{"formula": "η-carbide-type Ni2OTi4", "case": "Pt_Ni, 1 out of 8", "xc": "GGA-PBEsol", "electronic density of states near the Fermi level (within about 0.4 eV) [states/eV per atom]": 1.039}
{"formula": "Al4Ni3Pt", "sg": "I4/mmm, no. 139", "case": "neutral Ni_Pt, 32-atom simulation cell", "xc": "r²SCAN", "electronic density of states near the Fermi level (within about 0.4 eV) [states/eV per atom]": 0.418}
{"formula": "Cu7Sn", "sg": "Fm-3m, no. 225", "case": "neutral Cu_Sn, 32-atom simulation cell", "xc": "r²SCAN", "electronic density of states near the Fermi level (within about 0.4 eV) [states/eV per atom]": 0.281}
{"formula": "Fr2KCdF6", "sg": "I4/m", "case": "neutral F vacancy (site 2 of 2), 30-atom cell", "xc": "GGA-PBEsol", "remark": "doubtful: a label or description may not fit the structure that was computed", "electronic density of states near the Fermi level (within about 0.4 eV) [states/eV per atom]": 0.551}
{"formula": "TaNb3As2P2", "sg": "C2", "xc": "r²SCAN+SOC", "electronic density of states near the Fermi level (within about 0.4 eV) [states/eV per atom]": 0.224}
{"formula": "Sc2Co3Pt", "sg": "R-3m", "case": "Zn substituting for Co, 8.33% Zn", "xc": "HSE12s", "electronic density of states near the Fermi level (within about 0.4 eV) [states/eV per atom]": 0.401, "spin polarization near the Fermi level [%]": -7.35, "net spin magnetic moment per cell [μB]": 16.15, "maximum local spin moment [μB]": 2.201}
{"formula": "GeSb2Ti5", "sg": "I4/mcm, no. 140", "xc": "GGA-PBEsol", "electronic density of states near the Fermi level (within about 0.4 eV) [states/eV per atom]": 0.875, "polycrystalline shear modulus in the Voigt-Reuss-Hill approximation [GPa]": 68.28, "polycrystalline Young's modulus (Hill) [GPa]": 174.9, "C11 [GPa]": 254.7, "C12 [GPa]": 98.96, "C13 [GPa]": 67.49}
{"formula": "famatinite-type AsCu3Se4", "xc": "r²SCAN", "electronic density of states near the Fermi level (within about 0.4 eV) [states/eV per atom]": 0.345}
{"formula": "MgV4GaC2", "sg": "P-6m2", "xc": "BEEF-vdW", "electronic density of states near the Fermi level (within about 0.4 eV) [states/eV per atom]": 0.639}
{"formula": "Al5In", "sg": "P4/mmm, no. 123", "case": "Zn_Al (site 1 of 3), 1 out of 20", "xc": "HSE", "remark": "doubtful: the k-mesh, or the interpolation on it, may be too coarse", "electronic density of states near the Fermi level (within about 0.4 eV) [states/eV per atom]": 0.337}
{"formula": "AuCu2In4Ni5", "sg": "P3m1, no. 156", "case": "Ag_Cu (next to 3 Au, 5 In and 6 Ni), 1 out of 6", "xc": "HSE", "electronic density of states near the Fermi level (within about 0.4 eV) [states/eV per atom]": 0.354}
{"formula": "KAu3Sn3", "sg": "Pmmn", "xc": "TM", "electronic density of states near the Fermi level (within about 0.4 eV) [states/eV per atom]": 0.340}